Calculated properties

ordered AgIn0.5Al0.5 (space group Pmm2, #25); r2SCAN; number of 4d electrons per silver atom in filled states 9.8; occupied Ag 4d band center relative to the Fermi level -5.61 eV; number of 5s electrons per indium atom in filled states 1.2; occupied In 5s band center relative to the Fermi level -5.93 eV; number of 5p electrons per indium atom in filled states 2.3; occupied In 5p band center relative to the Fermi level -3.97 eV
Y2Ag2Al (space group Immm, #71); r2SCAN; bare plasma frequency ω_pl 4.09 eV; v_F,rms 4.61 ×10⁵ m/s; ρ·λ 14.5 ×10⁻¹⁶ Ω m²; smallest intraband plasma frequency 3.70 eV; maximum Drude plasma frequency 4.48 eV; ρ_0λ along the best axis 12.6 ×10⁻¹⁶ Ω m²
Y2RhGa6 (space group P-3m1); r2SCAN; V/N 18.2 Å³/atom
CaSc2In9 (space group P4/mmm, #123); r2SCAN; abs(C_Q) for Sc 2.58 MHz; highest ν_NQR(Sc) 0.553 MHz